First-principles data

compound  symmetry  case  method  result
Zr₃GeO₈  No. 121  [100] axis strained by +1%, remaining dimensions unchanged  GGA-PBE  average nearest-neighbor distance 1.967 Å; minimum first-shell distance around Zr 2.058 Å; maximum distance from Zr to its first-shell neighbors 2.240 Å
LaTaN2O  Fmmm  +2% uniaxial strain along [010], other dimensions held  r²SCAN  average nearest-neighbor distance 2.157 Å; minimum first-shell distance around Ta 2.038 Å; maximum distance from Ta to its first-shell neighbors 2.098 Å
Mg₃Zn₄S₂Se₅  No. 160  +1.12% [11̄00]/[0001] shear strain  GGA-PBE  average nearest-neighbor distance 2.467 Å; minimum first-shell distance around Se 2.478 Å; maximum distance from Se to its first-shell neighbors 2.597 Å
La4LuSc3O12  P-1  +3% shear strain between [010] and [100]  r²SCAN  average nearest-neighbor distance 2.164 Å; minimum first-shell distance around Sc 2.070 Å; maximum distance from Sc to its first-shell neighbors 2.162 Å
WHf₃O₈  No. 10  cell parameters taken from WRu₃O₈  r²SCAN  average nearest-neighbor distance 1.989 Å; average of the 6 shortest interatomic distances from the Hf site 2.010 Å
KLiTaNbO₆  No. 5  cell parameters taken from LiAgTaNbO₆  GGA-PBE  average nearest-neighbor distance 2.003 Å; average of the 7 shortest interatomic distances from the K site 2.626 Å
LaCuAl₃  No. 107  cell parameters taken from LaAuAl₃  GGA-PBE  average nearest-neighbor distance 2.666 Å; average of the 5 shortest interatomic distances from the Cu site 2.527 Å
TaMoCo₆  No. 187  under biaxial strain of -2.25% in the (0001) plane, other dimensions fixed  GGA-PBEsol  average nearest-neighbor distance 2.405 Å; minimum first-shell distance around Ta 2.478 Å; maximum distance from Ta to its first-shell neighbors 2.525 Å
TiSSe  P3m1  on the lattice of HfSSe  PBE+D3(BJ)  average nearest-neighbor distance 2.508 Å; average of the 6 shortest interatomic distances from the Ti site 2.536 Å
antiperovskite Sc₃AlN  -  cell parameters taken from Sc₃InN  GGA-PBEsol  average nearest-neighbor distance 2.393 Å; average of the 12 shortest interatomic distances from the Al site 3.125 Å
BaPbHf₂O₆  No. 123  under biaxial strain of -4.5% in the (001) plane, other dimensions fixed  GGA-PBEsol  average nearest-neighbor distance 2.155 Å; minimum first-shell distance around Hf 1.973 Å; maximum distance from Hf to its first-shell neighbors 2.085 Å
YInGa2O6  R3  +3% biaxial strain in the (10-10) plane, other dimensions held  GGA-PBE  average nearest-neighbor distance 2.082 Å; minimum first-shell distance around Ga 2.012 Å; maximum distance from Ga to its first-shell neighbors 2.225 Å
PdS  No. 84  cell parameters taken from PdSe  GGA-PBEsol  average nearest-neighbor distance 2.393 Å; average of the 4 shortest interatomic distances from the S site 2.433 Å
Ru₂CuAl₆  No. 12  +4.5% [010]/[100] shear strain  r²SCAN  average nearest-neighbor distance 2.532 Å; minimum first-shell distance around Al 2.506 Å; maximum distance from Al to its first-shell neighbors 3.180 Å
HfZrS₂Se₂  -  free-standing 2D crystal, ε_biax = -2% in plane  GGA-PBEsol  average nearest-neighbor distance 2.557 Å; thickness excluding van der Waals radii 3.282 Å; minimum first-shell distance around Zr 2.520 Å; maximum distance from Zr to its first-shell neighbors 2.670 Å
AgPb4O4Cl  -  sheet, +0.5% biaxial strain in its plane  GGA-PBE  average nearest-neighbor distance 2.307 Å; thickness excluding van der Waals radii 5.902 Å; minimum first-shell distance around Cl 2.475 Å; maximum distance from Cl to its first-shell neighbors 2.475 Å